According to HSE06, the (010) surface of ZrMoN2 [Pnma] (6.1 Å film) has a WF of 3.7 eV. According to HSE06, a (10-10) slab of trigonal Rh2Ga2Ge [P-3m1] (thickness t = 14.3 Å) has a WF of 4.5 eV. According to HISS, a (10-11) slab of hexagonal YNi6Ge6 [P6/mmm] (thickness t = 11.5 Å) has a WF of 4.9 eV. According to HSE06, a (10-10) slab of hexagonal YPd2Sb [P6_3/mmc] (thickness t = 11.7 Å) has a WF of 3.5 eV. At the r²SCAN+SOC level, a (100) slab of orthorhombic La4RuIr [Cmmm] (thickness t = 9.4 Å) shows a WF of 2.6 eV. According to r2SCAN, a (100) slab of monoclinic Y2Pd2Cu3 [C2/m] (thickness t = 13.3 Å) has a WF of 3.3 eV. At the PBEsol level, a (100) slab of tetragonal Ti5MoCu2 [I4/mmm] (thickness t = 6.7 Å) shows a WF of 4.3 eV. According to r2SCAN, a (11-20) slab of hexagonal Zr2Se [P6_3/mmc] (thickness t = 6.9 Å) has a WF of 3.5 eV. At the r²SCAN+rVV10 level, a P substitutional on S (PS) in a sheet of zirconium disulfide (ZrS2) (substitution level 1/24) (remark: doubtful) shows a WF of 6.7 eV. At the r²SCAN+rVV10 level, a (100) slab of orthorhombic V5Cr [Cmmm] (thickness t = 4.1 Å) shows a WF of 4.6 eV. According to LDA, the (11-20) surface of BaMgPdAl [R3m] (11.2 Å film) has a WF of 3.2 eV. According to LDA, the (001) surface of Zr2RhAu6 [C2/m] (12.5 Å film) has a WF of 5.0 eV. According to r2SCAN, a (10-10) slab of hexagonal Sc3FeGa3Sn2 [P-62m] (thickness t = 18.0 Å) has a WF of 3.8 eV. According to HISS, a (010) slab of orthorhombic Ni5In3Sn2 [Cmcm] (thickness t = 12.7 Å) has a WF of 4.6 eV. At the PBEsol level, a 2D sheet of Cu2TiTe3 shows a WF of 4.3 eV. According to LDA, a (100) slab of tetragonal NpAu2Si2 [I4/mmm] (thickness t = 4.2 Å) has a WF of 4.6 eV. According to WC, the (001) surface of V3Ru [Cmcm] (4.2 Å film) has a WF of 4.3 eV. At the r²SCAN+SOC level, a (0001) slab of hexagonal Mg2PdAl [P6_3/mmc] (thickness t = 4.3 Å) (remark: doubtful) shows a WF of 2.6 eV. According to r2SCAN, a (11-20) slab of rhombohedral ScPt4Al3 [R-3m] (thickness t = 6.4 Å) has a WF of 4.5 eV. At the LDA level, a (10-10) slab of hexagonal RhAl6Ge2 [P-62m] (thickness t = 11.6 Å) shows a WF of 4.0 eV. At the HSE06 level, a (110) slab of orthorhombic Hf3GaN [Cmcm] (thickness t = 12.7 Å) shows a WF of 3.5 eV. At the LDA level, a (10-11) slab of hexagonal ZrCr6Ge6 [P6/mmm] (thickness t = 3.8 Å) shows a WF of 4.5 eV. At the LDA level, a (010) slab of orthorhombic Sc5Sb4Se [Immm] (thickness t = 8.6 Å) shows a WF of 4.2 eV. According to optB88-vdW, a slab cut parallel to the (110) plane of Au4Si (t ≈ 8 Å, outermost Au atoms replaced with Cd) has a WF of 4.0 eV. At the PBEsol level, a (110) slab of tetragonal TiNbCN [I4_1md] (thickness t = 7.7 Å) shows a WF of 3.6 eV. According to LDA, a (001) slab of tetragonal Y5GeTe4 [I4/m] (thickness t = 12.0 Å) has a WF of 3.5 eV. According to r²SCAN+SOC, a (101) slab of MoSi2-type Au2Al (thickness t = 6.2 Å) has a WF of 4.7 eV. At the HSE06 level, a slab cut parallel to the (101) plane of SrNi4Sn2 (t ≈ 8 Å, outermost Ni atoms replaced with Pt) shows a WF of 3.8 eV. At the HSE06 level, a (111) slab of cubic RuIr3 [Pm-3m] (thickness t = 11.0 Å) shows a WF of 5.3 eV. According to N12, the (0001) surface of Ti6Ta2Mo [P-3] (5.6 Å film) has a WF of 3.1 eV. At the r2SCAN level, a (101) slab of tetragonal Ti3FeRh2 [P4/mmm] (thickness t = 5.6 Å) shows a WF of 3.6 eV. At the LDA level, a (010) slab of monoclinic Sn6SSe5 [C2/m] (thickness t = 6.3 Å) shows a WF of 4.5 eV.